compound  space group  system  method  remark  surface formation energy [J m-2]
strontium calcium chromium oxide Sr4Ca11CrO16  I4/mmm, #139  (001) surface  r2SCAN  may be polar  0.62
Rh5Pt2 intermetallic  I4/mmm, #139  (103) surface  r2SCAN  -  2.27